First-principles data

According to PBE, B3 AlP (uniaxial [110] strain of +3.6%) has a lowest zone-centre optic mode frequency (negative when imaginary) of 412.0 cm-1.
At the r2SCAN level, ordered In0.8Al0.2As0.6Sb0.4 (Cm) (remark: doubtful: it includes the strain energy of another functional's geometry) shows a formation energy per atom of -0.34 eV/atom.